Calculated properties

At the HSE06 on r²SCAN+rVV10 geometries level, polar orthorhombic (Pca21) Hf0.5Zr0.5O2 with Ge on 6.25% of the cation sites and uncompensated vacancies on 1.56% of the O sites (stress-free, one quasi-random Hf15Zr15Ge2O63 cell) (remark: not checked against measurements) shows a calculated Eg (counting any defect levels) of 3.77 eV. At the HSE06-D3(BJ)//r²SCAN+rVV10 level, the reaction Hf* + 4 F* + SiH4(g) → Hf vacancy + HfHF3(g) + SiH3F(g) at a top Hf atom (originally bonded to already come out onto the surface, 6.3 Å from its site, and has 6 F) on fluorinated (-111) facet of m-HfO2 carrying 18.3 F per square nanometre (on a reconstructed surface, cell area 1.31 nm²) (remark: r2SCAN+rVV10 missed its lab check on which materials etch; the surface has many rebuilt forms, and lower ones may exist; the surface is metastable, as it has a lower form) shows an overall reaction energy, normalized per atom removed of 3.60 eV. According to r2SCAN, a Zn atom (bonded to 5 O; 2.16 Å from the defect) at an O vacancy (charge +2; the missing O was bonded to 2 In and 1 Zn; nearest metals In at 2.1 Å, Zn at 2.2 Å, In at 2.6 Å, In at 3.3 Å and In at 3.4 Å) in amorphous In-Ga-Zn oxide (In:Ga:Zn = 10:1:1) (remark: not checked against measurements; a learned potential made the glass; without the cell's charged background, about 0.2 eV higher per unit of positive charge; with the core hole its sign may differ) has a Zn 1s XPS binding energy shift (initial-state approximation) referenced to the mean of all Zn sites in the defect-free film of 0.20 eV and a change in the atom's initial-state Zn 1s binding energy on introducing the defect of 0.60 eV. According to r²SCAN-D4/SMD//B3LYP-D4, the aqueous cleavage of the Hf-O bond of Hf(OH)3-OTi(OH)3 (a cluster model of doped or mixed HfO2) by HF with H3O⁺ (with 3 extra waters treated explicitly, 1 mol L⁻¹ preassembled etchant, metal first coordinates the incoming group) (remark: this method missed its lab check; the change with temperature is unreliable; rough, as its top isn't a saddle; the metal has fewer neighbors than in many solids, so may react far more easily than its film; the metal may hold too few waters; ωB97M-V's barriers on metals are below measured ones; forms with a further bridge, which can be much lower, were left out) has a log10 of the Eyring rate constant per bond (s⁻¹) at 80 °C and 1 M preassociated etchant of 3.1. According to optB88-vdW//rev-vdW-DF2, the step in which adsorbed AlH3 and adsorbed CuCl react to give adsorbed AlH3Cl and adsorbed Cu on Al-terminated θ-CuAl2(001) (remark: the same calculation in rev-vdW-DF2 missed its lab check; the saddle is only one stage's, and another may be higher; DFT didn't follow the whole path) has an Ea relative to separately adsorbed reactants of 0.44 eV. At the r2SCAN level, an O atom (bonded to 3 In and 1 Ga; 3.07 Å from the defect) at an O vacancy holding one H (charge +1; as H on metal; the missing O was bonded to 3 In; nearest metals In at 1.9 Å, In at 2.2 Å, In at 2.3 Å, Ga at 2.9 Å and Ga at 3.5 Å) in amorphous InGaZnO4 quenched at 3 K/ps (remark: such values missed their lab check; a learned potential made the glass) shows a ¹⁷O quadrupole coupling constant (C_Q) of 1.79 MHz and a ηQ of 0.85. At the ωB97M-V//ωB97X-D3(BJ) level, the gas-phase dissociation AlH2(OSiMe3) → AlH(OSiMe3) + H (remark: not checked against measurements) shows a bond dissociation energy at 0 K of 3.64 eV. According to rev-vdW-DF2//r²SCAN+rVV10, the reaction MoO2Cl2 → MoOCl2* + O* (dissociative adsorption) on bare Co(0001) surface (0.84 nm² supercell) (remark: not checked against measurements; other bonds change too) has an E(product) − E(separated reactants) of -1.78 eV. At the harmonic transition-state theory on rev-vdW-DF2 level, SiF3I* ⟶ SiF2I* + F* at the Ni-terminated (100) facet of δ-phase Ni2Si (lattice constants b < a < c) (remark: this method missed its lab check on barriers; DFT didn't follow the whole path) shows a log₁₀ of the forward rate constant kf (s⁻¹) at 200 °C of 4.3, a log₁₀ of the forward rate constant kf (s⁻¹) at 300 °C of 5.7, a log₁₀ of the forward rate constant kf (s⁻¹) at 400 °C of 6.7 and a log10 of the probability of reaction per surface impingement from the gas at 300 °C of -4.1. According to B3LYP-D4/C-PCM, the first intermediate in the aqueous cleavage of the Si-N bond of Si(OH)3-N(SiH3)2 (a cluster model of silicon nitride) by F⁻ with NH4⁺ (3 further explicit waters, etchant at 1 mol/L, its parts already together, associative path; at this point: adduct) has a d(Si–N) for the bond to the leaving group of 1.758 angstrom, a new Si–F bond length of 1.764 angstrom and a ∠(new bond, bond to LG) of 90 degrees. At the ωB97M-V/SMD//B3LYP-D4 level, the second transition state in the aqueous cleavage of the Si-O bond of Si(OH)3-OH by H2F3⁻ (3 further explicit waters, etchant at 1 mol/L, associative path; at this point: Si-O breaks) shows a Wiberg bond index of the Si–O bond to the leaving group of 0.23, a central Si atomic charge (IAO) of 1.95 e and a q_IAO(leaving O) of -0.76 e. At the HISS level, an N vacancy near the interface of Si3N4 on the polar faces of GaN (3.4 Å into the amorphous Si3N4 from interface 1, the Ga face, (0001), of GaN against Si3N4, total charge +2, reaction: H in the N vacancy → the vacancy + H on a nearby anion) (remark: one path at one site in one model; the reactants have a lower arrangement; not checked against measurements) shows an energy barrier from the initial state to the transition state of 1.80 eV and an energy difference between final and initial states, E_f − Ei of -0.31 eV. According to optB88-vdW//rev-vdW-DF2, the reaction Pt(CH3)2(cod)(g) + 2 SiH2Cl2(g) → PtSi(s) + CH2CHCCH(g) + SiCl2(g) + 2 C2H2(g) + 3 H2(g) + 2 CH3(g) + 2 HCl(g) (cod: 1,5-cyclooctadiene) (remark: this method missed its lab check, putting depositions too far uphill) has a ZPE-uncorrected reaction energy (electronic energies only) of 12.29 eV, a reaction free energy ΔG(T = 200 °C, pi = 1 bar for each gas) of 5.31 eV, a reaction free energy ΔG(T = 300 °C, pi = 1 bar for each gas) of 4.08 eV and a reaction free energy ΔG(T = 400 °C, pi = 1 bar for each gas) of 2.84 eV. According to r²SCAN+rVV10//rev-vdW-DF2, CH2CHCHC(a) → CHCHCHC(a) + H(a) on the Si-terminated (111) face of TiSi2, Strukturbericht C54 (remark: not checked against measurements; the surface itself rearranges) has a reaction energy relative to isolated adsorbed species, without coadsorbate interactions of 0.12 eV. According to r²SCAN+rVV10//rev-vdW-DF2, Br16Ti7 [Pnnm] (remark: not checked against measurements; has imaginary modes; open d shells are described poorly without a U) has a formation energy per atom (from solid Ti and Br₂ gas) of -1.62 eV/atom. At the HSE06 (partly with r²SCAN force constants) + T-matrix and Boltzmann transport level, C on Ga's site in zinc-blende GaSb [F-43m] (charge +1, no free-carrier scattering, 1e20 defects/cm³) (remark: the same calculation in r2SCAN missed its lab check on dopants that give free carriers; the defect's scattering is probably a little low) shows a mode-averaged phonon-defect scattering rate at 0.5 THz with only the interatomic force constants (IFCs) perturbed of 0.014 ns⁻¹, a mode-averaged phonon-defect scattering rate at 1 THz with only the interatomic force constants (IFCs) perturbed of 0.43 ns⁻¹, a mode-averaged phonon-defect scattering rate at 1.5 THz with only the interatomic force constants (IFCs) perturbed of 12 ns⁻¹, a mode-averaged phonon-defect scattering rate at 2 THz with only the interatomic force constants (IFCs) perturbed of 55 ns⁻¹ and a mode-averaged phonon-defect scattering rate at 3 THz with only the interatomic force constants (IFCs) perturbed of 21 ns⁻¹. According to PBEsol, Ca/Zr co-substituted wurtzite AlN with cation-site fractions of 12.5% Ca and 12.5% Zr (cell and ions relaxed to zero stress, single Al36Ca6Zr6N48 SQS cell) has a longitudinal wave velocity along the c axis at constant electric displacement of 8.45 km s⁻¹. At the HSE06 level, an added O atom (bonded to 2 Si at 1.61 to 1.64 Å with an angle of 147°; 0.9 Å into the Si from the interface) at interstitial O (charge 0; 0.9 Å into the Si from the interface) in a stack of Si4O5N2 on (001)-oriented Si (remark: one small model of the interface) shows an O IAO charge (ground state) of -0.90 e. According to HSE06, Mo_{Ge} in alpha-germanium selenide [Pnma] (remark: this charge state isn't settled) has a distance between Mo and its nearest neighbor Ge in the -2 charge state of 2.45 angstrom and an off-centre displacement of the Mo atom at charge -2 of 0.92 angstrom. At the transition-state theory on r²SCAN+rVV10 level, the reaction Mo(cht)(CO)3 → C10H7MoO3* + H* (by C-H scission; Mo(cht)(CO)3 = tricarbonyl(cycloheptatriene)molybdenum) on bare Ru(0001) surface (10 Pa gas pressure, 1.01 nm² cell) (remark: this method missed its lab check on sticking probabilities; assumes that the H is carried off; other bonds change too; the adsorbed molecule has a nearly broken bond) shows a base-10 logarithm of the per-site net rate in s⁻¹ at 150 °C, assuming no competing reactions of 2.7, a base-10 logarithm of the per-site net rate in s⁻¹ at 250 °C, assuming no competing reactions of 4.1, a base-10 logarithm of the per-site net rate in s⁻¹ at 350 °C, assuming no competing reactions of 4.1 and a base-10 logarithm of the per-site net rate in s⁻¹ at 450 °C, assuming no competing reactions of 4.1. According to r²SCAN+rVV10, the short-circuited Rh(111)/Pca2_1-ZrO2(001)/Rh(111) heterostructure (8 cation planes thick, fcc Rh strained to fit the film, abrupt single-domain model, polarization counted from cubic fluorite, planes counted from the interface that the polarization points away from) (remark: not checked against measurements) has an average Bader charge of the cations in cation plane 7 of 2.68 e and an average Bader charge of the cations in cation plane 8 of 2.45 e. At the transition-state theory on rev-vdW-DF2//r²SCAN+rVV10 level, the reaction C2H6ClOSi* + H* → C2H7ClOSi at a full inhibitor layer of dichlorodimethylsilane (bound by SiMe2Cl2 + H* → SiC2H6Cl* + HCl; 2.8 per nm²) on non-crystalline SiO2 with 4.1 surface OH groups per square nanometer (surface cell area 1.45 nm²) (remark: r2SCAN+rVV10 missed its lab check on layers' densities and losses; one patch of a glass that a learned potential made; the loss may only thin the layer; the slab has a lower form) shows a base-10 logarithm of the per-site net rate in s⁻¹ at 150 °C, assuming no competing reactions of -7.7, a base-10 logarithm of the per-site net rate in s⁻¹ at 250 °C, assuming no competing reactions of -3.8, a base-10 logarithm of the per-site net rate in s⁻¹ at 350 °C, assuming no competing reactions of -1.2 and a base-10 logarithm of the per-site net rate in s⁻¹ at 450 °C, assuming no competing reactions of 0.7. At the r2SCAN level, an In atom (with a share of the trapped electrons; neighbours O at 2.17, 2.17 and 2.43 Å; nearest metal Zn at 2.70 Å; 1.08 Å from the defect) at an O vacancy (charge 0; the missing O was bonded to 1 In, 1 Ga and 1 Zn; nearest metals In at 1.1 Å, Zn at 1.8 Å, Ga at 2.9 Å, Zn at 3.1 Å and Zn at 3.3 Å) in a-InGaZnO (In:Ga:Zn = 1:1:4) (remark: not checked against measurements; a learned potential made the glass; with the core hole its sign may differ) shows an In 1s XPS binding energy shift (initial-state approximation) referenced to the mean of all In sites in the defect-free film of 0.77 eV and a change in the atom's initial-state In 1s binding energy on introducing the defect of 0.64 eV. According to ωB97M-V/SMD//B3LYP-D4 with 12 explicit outer waters and a learned potential's vibrations, the aqueous conversion of [Fe(NH3)3(OH)(H2O)2]⁺ (octahedral, quintet) to [Fe(NH3)3(OH)(H2O)]⁺ (trigonal bipyramidal, quintet) (water gained or lost referenced to the liquid) (remark: not checked against measurements; unsure by about 10 kJ/mol) has a standard free energy change ΔG° at 25 °C of 9.0 kJ/mol.